Simulation summary

compound & symmetry & theory & result \\
\hline
Cd$_{3}$STe$_{2}$ & P3m1 & DFT-PBE & enthalpy of formation -0.5 eV/atom \\
AlHf$_{2}$VO$_{8}$ & I$\bar{4}$ & DFT-PBE & hole conductivity effective mass (directional harmonic mean) 2.976 m_0 \\